First-principles data

Formula; Functional; Activation entropy at 298 K and 1 bar (from separated reactants, singlet path) [J/(mol K)]; Zero-point contribution to the activation enthalpy (from separated reactants, singlet path) [kJ/mol]
gas-phase reaction Ti(CH₃O)₂I₂ + CH₃OH → Ti(CH₃O)₃I + HI; ωB97X-D3(BJ); -165.1; -11.5